Q: What does GGA-PBEsol give for ordered Mg₀.₃₇₅Zn₀.₆₂₅Te (Pm)?
A: The mean electron effective mass is 0.12 electron masses.

Q: What does GGA-PBEsol give for Cl₅Cs₃Zn (I4/mcm) (-3% uniaxial strain parallel to [110])?
A: The mean electron effective mass is 0.42 electron masses.

Task: estimate the PW91 result for NbO₇Y₃ (Cmmm) (remark: doubtful).
Answer: mean electron effective mass 0.88 electron masses

Q: What does mBJ give for CrCuO₂ (C2/m) (-1% isotropic strain within the (001) plane) (remark: doubtful)?
A: The mean electron effective mass is 1.77 electron masses.

Q: What does LAK give for O₅SbTa (I4mm) (at 20 GPa)?
A: The mean electron effective mass is 0.87 electron masses.

Q: What does GLLB-SC give for InO₆Sc₃ (Pm) (at 2 GPa)?
A: The mean electron effective mass is 0.57 electron masses.

Task: estimate the LDA result for CuKS₃Zr (Cmcm) (+1% isotropic strain within the (100) plane) (remark: doubtful).
Answer: mean electron effective mass 0.57 electron masses

Q: What does GGA-PBE give for Zn2SSe (P3m1) (-4.5% biaxial strain in the (0001) plane, other dimensions held)?
A: The mean electron effective mass is 0.15 electron masses.

Q: What does GGA-PBE give for ordered In₀.₅Ga₁.₅O₃ (Cm) (+4.5% isotropic strain within the (001) plane)?
A: The mean electron effective mass is 0.18 electron masses.

Task: estimate the GGA-PBEsol result for AlGaO₆Sc₂ (P6̄m2).
Answer: mean electron effective mass 0.54 electron masses

Q: What does LDA give for H₄Li₂Ni (I4/mmm)?
A: The mean electron effective mass is 0.40 electron masses.

Q: What does LDA (VWN) give for WMoS4 (P-6m2) (-1.2% biaxial strain in the (0001) plane)?
A: The mean electron effective mass is 0.49 electron masses.

Q: What does GGA-PBEsol give for AlGaO₄Zn (Imma)?
A: The mean electron effective mass is 0.29 electron masses.

Q: What does GGA-PBEsol give for AlGaO₈Sc₂Si (Cm) (+1% isotropic strain within the (010) plane)?
A: The mean electron effective mass is 0.92 electron masses.

Task: estimate the GGA-PBE result for an ultrathin sheet of AlCdInS₄.
Answer: mean electron effective mass 0.21 electron masses

Task: estimate the r²SCAN result for O₃PbZr (Amm2) (-0.8% isotropic strain within the (001) plane).
Answer: mean electron effective mass 0.36 electron masses

Q: What does revPBE give for O₆Pb₂SnTi (Pmm2) (+1.5% isotropic strain within the (100) plane)?
A: The mean electron effective mass is 0.57 electron masses.

Q: What does GGA-PBE give for an ultrathin sheet of ordered GaSe₀.₅S₀.₅ (in-plane strain: +1%, biaxial)?
A: The mean electron effective mass is 0.19 electron masses.

Q: What does GGA-PBE give for I₂KLiO₈ (R3̄m) (at 5 GPa)?
A: The mean electron effective mass is 0.41 electron masses.

Q: What does r²SCAN give for Bi₃S₃SbTe₃ (R3m) (+2% uniaxial strain parallel to [11̄00])?
A: The mean electron effective mass is 0.56 electron masses.

Task: estimate the AM05 result for GeO₆Si₂ (C222).
Answer: mean electron effective mass 0.54 electron masses

Q: What does GGA-PBEsol give for AgCl₈CuY₂ (P4̄)?
A: The mean electron effective mass is 1.28 electron masses.

Q: What does GGA-PBEsol give for ZrOS (P213) (+0.75% biaxial strain in the (001) plane)?
A: The mean electron effective mass is 0.93 electron masses.

Q: What does GGA-PBEsol give for Al₂As₄Ga₄PSb (C2) (-1% isotropic strain within the (001) plane)?
A: The mean electron effective mass is 0.07 electron masses.

Task: estimate the GGA-PBEsol result for an ultrathin sheet of FRb.
Answer: mean electron effective mass 0.80 electron masses

Task: estimate the GGA-PBEsol result for CuO₄ScSi (I2₁2₁2₁) (at 3 GPa) (remark: doubtful: it relaxed to a cell whose proportions differ from the given one's by over 8%).
Answer: mean electron effective mass 0.56 electron masses

Q: What does r2SCAN+D4 give for CuOSbSe (R3m) (remark: doubtful)?
A: The mean electron effective mass is 0.85 electron masses.

Task: estimate the GGA-PBEsol result for Cd₂MgTe₃ (P3m1) (-1.2% uniaxial strain parallel to [112̄0]).
Answer: mean electron effective mass 0.09 electron masses

Task: estimate the GGA-PBEsol result for Ge₃N₈Si₂Sn (Pm).
Answer: mean electron effective mass 0.31 electron masses

Q: What does r2SCAN+D3(BJ)-ATM give for Ca₄GeN₄ (P2₁/c) (-3% isotropic strain within the (010) plane)?
A: The mean electron effective mass is 0.40 electron masses.

Q: What does r²SCAN give for K₃O₈Ta (I4̄2m) (-1.6% isotropic strain within the (001) plane)?
A: The mean electron effective mass is 1.56 electron masses.

Task: estimate the PBE+D3(BJ) result for ordered SnS₁.₅Se₀.₅ (P3m1).
Answer: mean electron effective mass 0.33 electron masses